First-principles data

When W on the Hf site paired with Ba on the Hf site (W_Hf–Ba_Hf) in monoclinic hafnium(IV) oxide is calculated with PBE0, the binding energy (positive if they attract) (Ba_Hf(-1) + W_Hf(+2) → Ba_Hf–W_Hf(+1)) is 0.94 eV, the binding energy (positive if they attract) (Ba_Hf(-2) + W_Hf(+2) → Ba_Hf–W_Hf(0)) is 1.43 eV, the binding energy (positive if they attract) (Ba_Hf(-2) + W_Hf(+1) → Ba_Hf–W_Hf(-1)) is 0.80 eV and the binding energy (positive if they attract) (Ba_Hf(-2) + W_Hf(0) → Ba_Hf–W_Hf(-2)) is 0.22 eV. When N on the P site paired with N on the P site (N_P–N_P) in cubic indium monophosphide (No. 216) is calculated with hybrid DFT (HSE06), the binding energy (positive if they attract) (Fermi level at the valence band's top) is -0.12 eV, the binding energy (positive if they attract) (Fermi level at mid-gap) is -0.12 eV, the binding energy (positive if they attract) (Fermi level at the conduction band's bottom) is -0.12 eV and the binding energy (positive if they attract) (between neutral defects) is -0.12 eV. When Cl on O's site next to Cl on O's site in β-Ga2O3 (C2/m) is calculated with DFT (r2SCAN), the binding energy (positive if they attract) (Cl_O(+1) + Cl_O(+1) → Cl_O–Cl_O(+2)) is -0.33 eV. When F on the O site paired with B on the Si site (F_O–B_Si) in α-quartz silicon(IV) oxide is calculated with hybrid DFT (HSE06), the binding energy (positive if they attract) (Fermi level at the valence band's top) is 1.06 eV and the binding energy (positive if they attract) (Fermi level at mid-gap) is 3.21 eV. We ran hybrid DFT (HSE06) on Zr on the Al site paired with O on the N site (Zr_Al–O_N) in wurtzite aluminium nitride and found that its binding energy (positive if they attract) (Fermi level at the valence band's top) is -0.55 eV, its binding energy (positive if they attract) (Fermi level at mid-gap) is -0.55 eV, its binding energy (positive if they attract) (Fermi level at the conduction band's bottom) is 1.47 eV and its binding energy (positive if they attract) (between neutral defects) is 1.30 eV. We ran hybrid DFT (HSE06) on Se on S's site next to a vacancy of S in 2H-MoS2 (P63/mmc) and found that its binding energy (positive if they attract) (Se_S(0) + v_S(0) → Se_S–v_S(0)) is 0.02 eV. When Ge on Zr's site next to La on Zr's site in monoclinic ZrO2 (P21/c) is calculated with PBE0 (remark: the host may rearrange around La_Zr(+1)), the binding energy (positive if they attract) (Ge_Zr(+1) + La_Zr(+1) → Ge_Zr–La_Zr(+2)) is 0.61 eV. We ran hybrid DFT (HSE06) on substitutional N paired with substitutional C (N_Ge–C_Ge) in diamond-cubic germanium (No. 227) and found that its binding energy (positive if they attract) (C_Ge(0) + N_Ge(0) → C_Ge–N_Ge(0)) is 0.42 eV, its binding energy (positive if they attract) (C_Ge(0) + N_Ge(-1) → C_Ge–N_Ge(-1)) is 0.44 eV, its binding energy (positive if they attract) (C_Ge(0) + N_Ge(-1) + e⁻ → C_Ge–N_Ge(-2)) is 0.64 eV and its binding energy (positive if they attract) (C_Ge(0) + N_Ge(-1) + 2 e⁻ → C_Ge–N_Ge(-3)) is 0.82 eV. We ran DFT (r2SCAN) on O on the N site paired with C on the N site (O_N–C_N) in wurtzite gallium mononitride and found that its binding energy (positive if they attract) (C_N(0) + O_N(+1) → C_N–O_N(+1)) is 0.10 eV and its binding energy (positive if they attract) (C_N(-1) + O_N(+1) → C_N–O_N(0)) is 0.51 eV. We ran DFT (r2SCAN) on Sc on the Si site paired with P on the Si site (Sc_Si–P_Si) in 4H-carborundum and found that its binding energy (positive if they attract) (P_Si(+1) + Sc_Si(0) → P_Si–Sc_Si(+1)) is 0.20 eV and its binding energy (positive if they attract) (P_Si(+1) + Sc_Si(-1) → P_Si–Sc_Si(0)) is 0.51 eV. We ran hybrid DFT (HSE06) on H in an interstitial position paired with a missing Al atom (Hᵢ–v_Al) in sapphire (aluminum(III) oxide) (remark: v_Al can rearrange into a lower defect) and found that its binding energy (positive if they attract) (v_Al(-1) + H_i(+1) → v_Al–H_i(0)) is 2.30 eV, its binding energy (positive if they attract) (v_Al(-2) + H_i(+1) → v_Al–H_i(-1)) is 2.59 eV and its binding energy (positive if they attract) (v_Al(-3) + H_i(+1) → v_Al–H_i(-2)) is 2.72 eV. We ran hybrid DFT (HSE06) on a missing La atom paired with Al on the La site (v_La–Al_La) in hexagonal lanthanum sesquioxide (No. 164) (remark: the host may rearrange around Al_La–v_La(-1); Al_La–v_La can rearrange into a lower defect; the host may rearrange around v_La(-1)) and found that its binding energy (positive if they attract) (Al_La(0) + v_La(-1) → Al_La–v_La(-1)) is 0.42 eV. We ran hybrid DFT (HSE06) on C on the O site paired with Al on the Hf site (C_O–Al_Hf) in ordered Hf₀.₅Zr₀.₅O₂ (No. 7) (an ordered alloy) (remark: the host may rearrange around Al_Hf–C_O(+5); Al_Hf–C_O(+5) may not be converged; the host may rearrange around Al_Hf(+1); the host may rearrange around C_O(+6); C_O(+6) may not be converged) and found that its binding energy (positive if they attract) (Fermi level at the host's own trapped hole's level) is 2.27 eV. When Sc on Mg's site next to a vacancy of Mg in MgO (Fm-3m) is calculated with DFT (r2SCAN), the binding energy (positive if they attract) (Sc_Mg(+1) + v_Mg(+1) → Sc_Mg–v_Mg(+2)) is 0.01 eV, the binding energy (positive if they attract) (Sc_Mg(+1) + v_Mg(0) → Sc_Mg–v_Mg(+1)) is 0.34 eV, the binding energy (positive if they attract) (Sc_Mg(+1) + v_Mg(-1) → Sc_Mg–v_Mg(0)) is 0.70 eV and the binding energy (positive if they attract) (Sc_Mg(+1) + v_Mg(-2) → Sc_Mg–v_Mg(-1)) is 1.07 eV. We ran hybrid DFT (HSE06) on a missing In atom paired with Hf on the In site (v_In–Hf_In) in indium gallium zinc oxide (No. 10) (an ordered alloy) (remark: Hf_In–v_In can rearrange into a lower defect; the host may rearrange around v_In(0)) and found that its binding energy (positive if they attract) (between neutral defects) is 2.16 eV.